Computed values

DFT (LDA) gives ordered Mg0.5Cd0.5Se0.75S0.25 (space group Pmm2) a ΔHf of -0.91 eV per atom. DFT (LDA) predicts that PGaSO6 (space group P312) (remark: doubtful: it includes the strain energy of another functional's geometry) has a ΔHf of -1.34 eV per atom. rVV10 gives FeMn2CrTi2 (space group C2/m) (remark: doubtful: it includes the strain energy of another functional's geometry) a ΔHf of -0.23 eV per atom. DFT-r2SCAN gives CdLa2O2 (space group I4/mmm) a ΔHf of -2.57 eV per atom. SevenNet-0 (machine-learned potential) gives ScAlCO (space group R-3m) a ΔHf of -1.74 eV per atom. PBEsol+D3(BJ) gives ordered Ba0.5Sr0.25Ca0.25Te (space group Cmmm) a ΔHf of -1.80 eV per atom. DFT-HSE06 gives ZnCuBa2Ge2 (space group P-6m2) (remark: doubtful: it includes the strain energy of another functional's geometry) a ΔHf of -0.46 eV per atom. SCAN+rVV10 predicts that BeNaAgSiSe4 (space group I-4) has a ΔHf of -0.67 eV per atom. DFT-HSE06 gives ordered Mg0.5Zn0.5Se0.375S0.625 (space group P1) a ΔHf of -1.22 eV per atom. DFT-PBEsol predicts that Na3Fr2Cl5 (space group C2/m) has a ΔHf of -1.86 eV per atom. r²SCAN+SOC predicts that CdRh2Pt (space group Cmmm) has a ΔHf of -0.06 eV per atom. DFT-PBEsol predicts that SnAgLa (space group F-43m) has a ΔHf of -0.61 eV per atom.